With LDA, we obtain for V₅Ni in Cmmm a density of states N(E) averaged over approximately E_F ± 0.4 eV of 1.235 states/eV per atom.

With r²SCAN, we obtain for a neutral molybdenum vacancy defect (VMo) in MoMn₂Al in Fm3̄m (cell size N_atoms = 32) (remark: doubtful) a density of states N(E) averaged over approximately E_F ± 0.4 eV of 0.558 states/eV per atom, a spin polarisation near the Fermi level of 1.66 %, a M_tot per cell of 46.91 μB and a largest local spin magnetic moment μ_spin of 3.687 μB.

With PBEsol, we obtain for Y₂Au₃Si in Pmm2 a density of states N(E) averaged over approximately E_F ± 0.4 eV of 0.474 states/eV per atom.

With HSE06, we obtain for a cobalt atom occupying an iron lattice site (CoFe) (8-fold site) in Fe₅Ge₃ in P6₃/mcm (1/20 substitution) a density of states N(E) averaged over approximately E_F ± 0.4 eV of 0.331 states/eV per atom, a spin polarisation near the Fermi level of -21.86 % and a largest local spin magnetic moment μ_spin of 3.199 μB.

With HSE06, we obtain for Au substituting for Fe in fcc Fe in Fm-3m (1 in 27) a density of states N(E) averaged over approximately E_F ± 0.4 eV of 0.574 states/eV per atom, a spin polarisation near the Fermi level of -56.00 %, a M_tot per cell of 78.73 μB and a largest local spin magnetic moment μ_spin of 3.160 μB.

Calculations on GdPd2Ge2 in Fmmm with HSE06 yield a density of states N(E) averaged over approximately E_F ± 0.4 eV of 0.385 states/eV per atom, a spin polarisation near the Fermi level of -6.81 % and a largest local spin magnetic moment μ_spin of 7.138 μB.

With r²SCAN, we obtain for a sulfur atom occupying a phosphorus lattice site (SP) in Mo₅B₂P in Fmmm (1/4 substitution) a density of states N(E) averaged over approximately E_F ± 0.4 eV of 0.611 states/eV per atom.

Calculations on a platinum atom occupying an indium lattice site (PtIn) in Pd₃In in Pm3̄m (12.5% Pt substitution) with LAK yield a density of states N(E) averaged over approximately E_F ± 0.4 eV of 0.724 states/eV per atom.

With PBEsol, we obtain for Pd₃AuBi₂Sb₆ in R3̄ a density of states N(E) averaged over approximately E_F ± 0.4 eV of 0.390 states/eV per atom, a Voigt–Reuss–Hill shear modulus of 30.02 GPa, an E_VRH of 81.34 GPa, an elastic constant C11 of 131.6 GPa, an elastic constant C12 of 71.34 GPa and an elastic constant C13 of 78.60 GPa.

With HSE06, we obtain for Ti₃Mo₂Si₃ in Amm2 a density of states N(E) averaged over approximately E_F ± 0.4 eV of 0.498 states/eV per atom.

With LDA, we obtain for a neutral Sr interstitial in Sr5InGa5 in P-6m2 (33-atom cell) a density of states N(E) averaged over approximately E_F ± 0.4 eV of 0.506 states/eV per atom.

Calculations on an aluminum atom occupying a germanium lattice site (AlGe) in CaPtGe in P2₁/c (12.5% Al substitution) with PBEsol (remark: doubtful: the average over energy may be far from the value at the Fermi level itself, and can even change the other way) yield a density of states N(E) averaged over approximately E_F ± 0.4 eV of 0.317 states/eV per atom.

Calculations on a neutral aluminum vacancy defect (VAl) (next to 8 Al and 4 Mo) in Mo₄NiCuAl₁₀ in Pmmm (cell size N_atoms = 32) with HISS yield a density of states N(E) averaged over approximately E_F ± 0.4 eV of 0.342 states/eV per atom, a spin polarisation near the Fermi level of -33.06 %, a M_tot per cell of 3.456 μB and a largest local spin magnetic moment μ_spin of 1.030 μB.

Calculations on neutral antisite scandium on the palladium sublattice (ScPd) (next to 8 Pd and 4 Sc) in LaScPd₆ in P4/mmm (cell size N_atoms = 32) with PBEsol yield a density of states N(E) averaged over approximately E_F ± 0.4 eV of 0.231 states/eV per atom.

With MS-B86bl, we obtain for an aluminum atom occupying an iron lattice site (AlFe) (site 1 of 4) in ScTi₃Fe₈ in R3m (1/24 substitution) (remark: doubtful) a density of states N(E) averaged over approximately E_F ± 0.4 eV of 0.731 states/eV per atom, a spin polarisation near the Fermi level of -13.34 %, a M_tot per cell of 35.2 μB and a largest local spin magnetic moment μ_spin of 2.231 μB.

With HISS, we obtain for a selenium atom occupying a boron lattice site (SeB) in WB in C2/c (1/14 substitution) a density of states N(E) averaged over approximately E_F ± 0.4 eV of 0.274 states/eV per atom.

Calculations on ScNiSn in Pnma with HSE06 yield a density of states N(E) averaged over approximately E_F ± 0.4 eV of 0.357 states/eV per atom.

With LDA, we obtain for Sn2GeSi in P-6m2 a density of states N(E) averaged over approximately E_F ± 0.4 eV of 0.084 states/eV per atom.

Calculations on an antimony atom occupying an iron lattice site (SbFe) in cubic BaFeO₃ (1/7 substitution) with r²SCAN yield a density of states N(E) averaged over approximately E_F ± 0.4 eV of 0.120 states/eV per atom, a spin polarisation near the Fermi level of 55.28 %, a M_tot per cell of 25 μB and a largest local spin magnetic moment μ_spin of 3.425 μB.

With optB88-vdW, we obtain for a tantalum atom occupying a zirconium lattice site (TaZr) (next to 3 Bi, 3 Ga and 2 Zr) in Zr₁₀Ga₃Bi₃ in P6̄2m (10% Ta substitution) a density of states N(E) averaged over approximately E_F ± 0.4 eV of 0.657 states/eV per atom.

Calculations on a lead atom occupying a germanium lattice site (PbGe) (4-fold site) in YPt₂Ge₂ in Cmme (1/12 substitution) with optB88-vdW yield a density of states N(E) averaged over approximately E_F ± 0.4 eV of 0.497 states/eV per atom.

Calculations on a neutral Ce vacancy in CeNiAs in P-6m2 (24-atom cell) with HISS yield a density of states N(E) averaged over approximately E_F ± 0.4 eV of 0.328 states/eV per atom, a spin polarisation near the Fermi level of -1.19 %, a M_tot per cell of 7.406 μB and a largest local spin magnetic moment μ_spin of 0.990 μB.

Calculations on a mercury atom occupying an indium lattice site (HgIn) (2-fold site) in IrIn₃ in P4₂/mnm (1/24 substitution) with LDA yield a density of states N(E) averaged over approximately E_F ± 0.4 eV of 0.341 states/eV per atom.

With r²SCAN, we obtain for a neutral calcium vacancy defect (VCa) (next to 3 Ca, 12 Ni and 1 Y) in Ca₃YNi₈ in Cm (cell size N_atoms = 36) (remark: doubtful: the average over energy may be far from the value at the Fermi level itself, and can even change the other way) a density of states N(E) averaged over approximately E_F ± 0.4 eV of 0.824 states/eV per atom.

Calculations on a neutral aluminum vacancy defect (VAl) (14-fold site) in Rh₂NiAl₃ in P4/mmm (cell size N_atoms = 24) with MS0 yield a density of states N(E) averaged over approximately E_F ± 0.4 eV of 0.287 states/eV per atom.

With HSE06, we obtain for neutral antisite yttrium on the aluminum sublattice (YAl) in YAlSn₂ in P4/mmm (cell size N_atoms = 32) a density of states N(E) averaged over approximately E_F ± 0.4 eV of 0.397 states/eV per atom.

With PBEsol, we obtain for Co₃AgCu in Pm a density of states N(E) averaged over approximately E_F ± 0.4 eV of 1.061 states/eV per atom, a spin polarisation near the Fermi level of -69.76 % and a largest local spin magnetic moment μ_spin of 1.739 μB.

With MS-B86bl, we obtain for Zr₂SeTe₃ in P3̄m1 a density of states N(E) averaged over approximately E_F ± 0.4 eV of 0.247 states/eV per atom.

With r²SCAN, we obtain for a silicon atom occupying a gallium lattice site (SiGa) (site 2 of 3) in Sr₂Au₃Ga₄Sb in C222 (1/12 substitution) a density of states N(E) averaged over approximately E_F ± 0.4 eV of 0.341 states/eV per atom.

With AM05, we obtain for TiRhPdGa in I4̄m2 (remark: doubtful: the average over energy may be far from the value at the Fermi level itself, and can even change the other way) a density of states N(E) averaged over approximately E_F ± 0.4 eV of 0.607 states/eV per atom.

With r²SCAN, we obtain for Co₃Si in P6₃/mmc (remark: doubtful: the cells may be in different spin or electronic states, so their differences needn't come from the stated change) a density of states N(E) averaged over approximately E_F ± 0.4 eV of 1.062 states/eV per atom.

Calculations on a neutral Ge vacancy in La5SnGe2 in Fmmm (32-atom cell) with r²SCAN yield a density of states N(E) averaged over approximately E_F ± 0.4 eV of 1.125 states/eV per atom.